Task: estimate the r²SCAN result for the Σ5 (11 7 0)/(13 1 0)[001] asymmetric tilt grain boundary in bcc Mo.
Answer: site-to-nucleus distance of the largest interstitial site 2.17 angstrom

Task: estimate the ωB97X-D3(BJ) result for gaseous AlMe2(SMe)⁻ (doublet, anion of: (methanethiolato)dimethylaluminium).
Answer: Al–C distance (center to ligand) 2.008 angstrom, aluminum–sulfur distance 2.297 angstrom, C-Al-C bond angle 113 degrees, smallest angle between Al–C and Al–S bonds at the same Al atom 105 degrees and widest C–Al–S angle 109 degrees

Q: What does HSE06 on r²SCAN geometries give for a Zn atom (neighbours O at 1.87, 1.90 and 2.03 Å; nearest metal In at 2.80 Å; 1.8 Å from the defect) at an O vacancy (charge +1; the missing O was bonded to 1 In and 2 Zn; nearest metals Zn at 1.8 Å, In at 2.0 Å, Zn at 2.3 Å, Zn at 3.4 Å and Zn at 3.5 Å) in amorphous InZnO_x (In/Zn = 1/1) (remark: not checked against measurements; a learned potential made the glass; the isotropic part lacks core polarization; this form is never the stable one in HSE06)?
A: The a_iso(⁶⁷Zn) is 116 MHz, the principal value of A(⁶⁷Zn) with the smallest magnitude is 104 MHz, the ⁶⁷Zn HFC tensor principal value of intermediate magnitude is 108 MHz and the largest-magnitude ⁶⁷Zn A-tensor principal component is 136 MHz.

Q: What does HSE give for a-InGaZnO4 containing one V_O (cooling rate = 270 K/ps) (S6 (168-atom structural model)) (remark: a learned potential made the glass; not checked against measurements)?
A: The migration energy for long-range transport measured from the global-minimum site, charge state +2 is 1.28 eV.

Q: What does r²SCAN give for a tellurium dopant on an oxygen site (Te(O)) in α-quartz SiO2 [P3221] (N↑ − N↓ equivalent to 2 μB at q = +2 and 1 μB at q = +1, higher-lying local minimum at q = +1)?
A: The configuration-coordinate difference ΔQ between the q = +2 and q = +1 equilibrium geometries is 7.53 amu^½ Å and the max. atomic displacement, +2/+1 is 1.03 angstrom.

Q: What does ωB97M-V/SMD//B3LYP-D4 give for the aqueous oxidation of the Si-Si bond of Si(GeH3)2(OH)-SiH3 (a cluster model of SiGe) by HO2⁻ (explicit solvation by 3 extra waters, 1 molar etchant, oxidation in more than one elementary step) (remark: this method missed its lab check; the change with temperature is unreliable)?
A: The Gibbs free energy of activation ΔG‡ at 80 °C for the greatest climb from the reactants or any previously reached minimum is 45.7 kJ mol⁻¹ and the per-bond log10 TST rate (rate in s⁻¹) for 1 M etchant at T = 80 °C is 6.1.

Q: What does ωB97M-V/C-PCM//B3LYP-D4 give for the transformation of NH3 plus Si(OH)2(SiH3)2 into Si(OH)2(NH2)(SiH3) plus SiH4 under aqueous conditions (non-ionized species at 1 mol·L⁻¹ in pure water, solvent not modeled explicitly) (remark: checked against only a few measurements)?
A: The reaction Gibbs energy ΔrG at 25 °C is -81.0 kJ mol⁻¹.

Task: estimate the harmonic transition-state theory on rev-vdW-DF2 result for the reaction SiH* → H* + Si* on Si-terminated C49-TiSi2(021) (axes a < c < b) (remark: this method missed its lab check on barriers).
Answer: 200 °C forward rate constant, log10(k/s⁻¹) 8.8, 300 °C forward rate constant, log10(k/s⁻¹) 9.5, 400 °C forward rate constant, log10(k/s⁻¹) 10.0 and log10 of the site-normalized backward rate constant in s⁻¹ at unit coverages, 300 °C 9.2

Task: estimate the r²SCAN ΔSCF on r²SCAN+rVV10 geometries result for a C atom (in C2H6In; bonded to 3 H and In; one of 2 alike) of reacted InMe3 (split into C2H6In (on O) and CH3 (on Al)) on amorphous Al2O3 with 7.2 OH per nm² (coverage 0.90 per nm²) (remark: its lab check passed, but had no case like this; one small patch, and a learned potential made the glass; the surface is metastable, as it has a lower form; other products may be lower).
Answer: EB(C 1s) (adsorbate-free surface E_vac = 0, calibrated to one experimental line) 288.51 eV

Q: What does transition-state theory on optB88-vdW//r²SCAN+rVV10 give for the reaction MoOF4 → MoOF3* + F* on hydroxylated m-ZrO2(-111) with 4.5 bridging OH/nm² (lateral cell area 1.33 nm², under 10 Pa of gas) (remark: r2SCAN+rVV10 missed its lab check on sticking probabilities; includes a rearrangement of the surface; with estimated vibrations)?
A: The log10 of the surface reaction rate constant relative to the adsorbed state, k in s⁻¹, T = 250 °C is 1.1.

Q: What does a collision-limit estimate on PBE0-D3(BJ) give for the gas-phase reaction GeH3(CF3) → GeH2(CF3) + H (remark: not checked against measurements)?
A: The upper-bound log10 k(p→∞) at 200 °C, with k in s⁻¹ is -20.7, the upper-bound log10 k(p→∞) at 300 °C, with k in s⁻¹ is -14.1 and the upper-bound log10 k(p→∞) at 400 °C, with k in s⁻¹ is -9.4.

Q: What does detailed balance with unit sticking on optB88-vdW//rev-vdW-DF2 give for SiO* on Si-terminated NbSi2(10-12) (remark: the same calculation in rev-vdW-DF2 missed its lab check on binding energies)?
A: The log10(k_des/s⁻¹) at 200 °C is -11.0, the log10(k_des/s⁻¹) at 300 °C is -6.3 and the log10(k_des/s⁻¹) at 400 °C is -2.9.

Q: What does PBE0-D3(BJ)/SMD//B3LYP-D4 with no outer waters give for the aqueous conversion of [Fe(NH3)3(H2O)3]²⁺ (octahedral, quintet) to [Fe(NH3)3(H2O)3]²⁺ (octahedral, singlet) (remark: not checked against measurements)?
A: The standard Gibbs energy change at 25 °C is 126.0 kJ mol⁻¹.

Task: estimate the GGA-PBEsol result for a 5-atom Pt cluster on TiN(111), with a full layer of O in the places of the next N (lowest form found, unreacted with the surface) (remark: the same calculation in r2SCAN+rVV10 missed its lab check; rests on an intact structure that is metastable against reacting with the surface; the program warned about an electronic state; a cluster changed between flat and heaped in this method; an idealized termination; the flat form isn't level).
Answer: per-atom atomization energy of the supported cluster, to free atoms and the bare surface 4.01 eV

Task: estimate the PBE0-D3(BJ)//ωB97X-D3(BJ) result for gaseous RhCp(CO)(SMe2) (name: carbonyl(cyclopentadienyl)(dimethyl sulfide)rhodium) (remark: not checked against measurements).
Answer: ionisation energy (vertical) 6.57 eV, adiabatic ionisation potential (AIP) 6.32 eV, electron affinity E(optimized neutral) − E(optimized anion) 0.01 eV and E(neutral) − E(anion) at the anion's equilibrium geometry 0.82 eV

Task: estimate the LAK ΔSCF on r²SCAN geometries result for an In atom (neighbours O at 2.05, 2.13, 2.19 and 2.20 Å; H at 1.88 Å; nearest metal In at 3.32 Å; 1.88 Å from the defect) at an O vacancy holding one H (charge +1; as H on metal; the missing O was bonded to 3 In; nearest metals In at 2.2 Å, In at 2.2 Å, In at 2.3 Å, In at 3.8 Å and In at 3.8 Å) in am-In2O3 (remark: not checked against measurements; a learned potential made the glass; without the cell's charged background, about 0.2 eV higher per unit of positive charge).
Answer: ΔBE(In 3d) relative to the In mean in the defect-free film 0.29 eV